Computed values

We ran hybrid DFT (HSE06) on monoclinic AuZr₂C (P2₁/m) and found that its average DOS within approximately ±0.4 eV of the Fermi level is 0.439 states/eV per atom. When monoclinic Zn₃Au₂Cu₁₆Pt₃ (C2) (distant dopant pair) is calculated with r²SCAN+SOC, the average DOS within approximately ±0.4 eV of the Fermi level is 0.329 states/eV per atom. When an As atom occupying a S lattice site (site 4 of 7) in trigonal ZrHf₃S₇Te (P3m1) (on 1 of 28 sublattice sites) is calculated with rVV10, the average DOS within approximately ±0.4 eV of the Fermi level is 0.200 states/eV per atom. We ran mBEEF on an In atom occupying a Si lattice site in D03 Fe₃Si (25% In substitution) and found that its average DOS within approximately ±0.4 eV of the Fermi level is 0.766 states/eV per atom and its spin polarization ratio near the Fermi energy is -40.48 %. We ran BEEF-vdW on an Ag atom occupying a Rh lattice site (next to 8 Ti) in trigonal Rh₂MoTi₃ (P3̄m1) (on 1 of 12 sublattice sites) and found that its average DOS within approximately ±0.4 eV of the Fermi level is 0.646 states/eV per atom. When a neutral Ga vacancy (site 2 of 8) in monoclinic Ga₈N₃P₃Sb₂ (Pm) (32-atom host supercell) is calculated with WC, the average DOS within approximately ±0.4 eV of the Fermi level is 0.137 states/eV per atom. We ran mBEEF on a neutral Ir vacancy in tetragonal IrFeO₄ (I4₁md) (24-atom host supercell) and found that its average DOS within approximately ±0.4 eV of the Fermi level is 0.382 states/eV per atom, its spin polarization ratio near the Fermi energy is 12.86 %, its total spin moment ms of the cell is 1.151 Bohr magnetons and its largest on-site spin moment is 1.950 Bohr magnetons. When Ga substituting for Si (10-fold site) in Co2AuSi4 (R-3m) (1 in 16) is calculated with DFT (LDA), the average DOS within approximately ±0.4 eV of the Fermi level is 0.396 states/eV per atom. We ran mBEEF on a La atom occupying a Hf lattice site (13-fold site) in tetragonal Hf₅Te₄ (I4/m) (6.67% La substitution) and found that its average DOS within approximately ±0.4 eV of the Fermi level is 0.619 states/eV per atom. We ran DFT-PBEsol on a Sb atom occupying a Co lattice site in fluorite-type CoSi₂ (on 1 of 8 sublattice sites) and found that its average DOS within approximately ±0.4 eV of the Fermi level is 0.240 states/eV per atom. When a Ga atom occupying a Ti lattice site in NiAs-type TiSe (P6₃/mmc) (on 1 of 18 sublattice sites) is calculated with r²SCAN+SOC, the average DOS within approximately ±0.4 eV of the Fermi level is 0.741 states/eV per atom. We ran SCAN+rVV10 on Pt substituting for Nb in D022 NbAl3 (I4/mmm) (1 in 9) and found that its average DOS within approximately ±0.4 eV of the Fermi level is 0.169 states/eV per atom.